When Pd₅Zn₂ (I4/mmm) is calculated with DFT (LDA), the net magnetic moment μ is 0.00 Bohr magnetons per atom.
We ran hybrid DFT (HSE06) on BeSn2O5 (Cmcm) and found that its net magnetic moment μ is 0.00 Bohr magnetons per atom.
We ran hybrid DFT (HSE06) on Tl2BiSc5Te10 (C2/m) and found that its net magnetic moment μ is 0.00 Bohr magnetons per atom.
When ordered Cd₀.₅Zn₀.₅S (P-4m2) is calculated with DFT (r2SCAN), the net magnetic moment μ is 0.00 Bohr magnetons per atom.
We ran DFT (r2SCAN) on MgZnB24C4 (Imm2) and found that its net magnetic moment μ is 0.00 Bohr magnetons per atom.
When La₃Pt₄ (R-3) is calculated with DFT (r2SCAN), the net magnetic moment μ is 0.00 Bohr magnetons per atom.
We ran HSEsol on w-BN (P63mc) and found that its net magnetic moment μ is 0.00 Bohr magnetons per atom.
We ran r²SCAN+rVV10 on CdBi₄ (R-3m) and found that its net magnetic moment μ is 0.00 Bohr magnetons per atom.
We ran DFT (r2SCAN) on Sc₅GeTe₄ (I4/m) and found that its net magnetic moment μ is 0.00 Bohr magnetons per atom.
When ZnSeO₃ (Pnma) is calculated with r²SCAN+rVV10, the net magnetic moment μ is 0.00 Bohr magnetons per atom.
When RbTiF5 (Imma) is calculated with DFT (r2SCAN), the net magnetic moment μ is 0.00 Bohr magnetons per atom.
When Ti₃Ni₂₀P₆ (Fm-3m) is calculated with DFT (r2SCAN), the net magnetic moment μ is 0.00 Bohr magnetons per atom.
When Ti₃Os₃Si₂P (P-62m) is calculated with r²SCAN+rVV10, the net magnetic moment μ is 0.00 Bohr magnetons per atom.
We ran DFT (r2SCAN) on CoGe2 (Fm-3m) and found that its net magnetic moment μ is 0.00 Bohr magnetons per atom.
When Er₂CoB₆ (P4/mbm) is calculated with DFT (r2SCAN) (remark: 4f moments left out), the net magnetic moment μ is 0.07 Bohr magnetons per atom.
We ran DFT (r2SCAN) on Ca5MgZn8O2N8 (P63mc) and found that its net magnetic moment μ is 0.00 Bohr magnetons per atom.